DFT results

Q: What does r2SCANh give for BaMg8Cd3S12 (P1, triclinic)?
A: The calculated least direct gap is 3.63 eV, the calculated band gap with spin-orbit coupling is 3.54 eV, the density is 3.00 g/cm³ and the energy above competing phases is 72 meV/atom.

Q: What does r2SCAN+rVV10 give for a (001)-oriented ZnSb2F8 surface (C2/m, monoclinic)?
A: The ionization potential is 6.83 eV.